Simulation summary

Calculations on Ga$_{3}$NPAs (space group P3m1) (at 10 GPa) with PBEsol (remark: doubtful) yield a phonon-limited in-plane resistivity ρ$_{ab}$ at 300 K of 58.84 μΩ cm, a phonon contribution to the c-axis resistivity at 300 K of 116.7 μΩ cm, an electron-phonon coupling constant λ of 0.197 and a conduction-electron mean free path at 300 K of 13.60 nm. Calculations on GaBP$_{2}$ (space group P3m1) with PET-OMAD-S+D3(BJ) (machine-learned potential) yield a c$_{44}$ of 54.37 GPa, a Poisson's ratio from the Hill-averaged bulk and shear moduli of 0.255, a Vickers hardness predicted by an empirical model of 10.10 GPa, a polycrystalline longitudinal sound velocity of 7.208 km s⁻¹, a shear sound speed (polycrystalline) of 4.135 km s⁻¹ and a Debye characteristic temperature from elastic data of 553.0 K.